{"compound": "amorphous SiO2 surface with Si-CH3 species at an areal density of 4.1 nm⁻²", "system": "N atom (in a molecule with no bond to the surface; bonded to 2 H and C; donating an H bond to O) of intact adsorbed (3-aminopropyl)triethoxysilane, areal coverage of 0.69 per square nanometer", "method": "HSE06 ΔSCF on r2SCAN+rVV10 geometries", "remark": "not checked against measurements; one small patch, and a learned potential made the glass", "core-level N 1s binding-energy shift (relative to N bonded to 2 H and C in gaseous APTES) [eV]": -1.21}
{"compound": "β-silicon nitride", "space_group": "P6_3/m", "system": "S_N, charge -3, on the N site with 3 Si at 1.73 to 1.74 Å, atom: N with 3 Si at 1.70 to 1.98 Å, 2.9 Å from the defect", "method": "r2SCAN ΔSCF", "remark": "such values missed their lab check", "N 1s BE shift referenced to the same crystallographic site in the pristine host [eV]": -2.54, "N 1s XPS chemical shift vs. the mean of all nitrogen sites in the defect-free crystal [eV]": -2.43, "N 1s initial-state CLS vs. the equivalent site in defect-free bulk [eV]": -2.19, "screening contribution to the N 1s binding-energy shift with respect to the corresponding site in the pristine crystal [eV]": -0.35}
{"compound": "monoclinic hafnia", "system": "C_O–N_O, charge +3, on the O site with 3 Hf at 2.04 to 2.14 Å, atom: N with 1 C at 1.18 Å and 3 Hf at 2.33 to 2.77 Å, part of the defect", "method": "PBEsol ΔSCF on r2SCAN geometries", "remark": "such values missed their lab check", "ΔE_B(N 1s) relative to N_O (q = -1) [eV]": 4.54}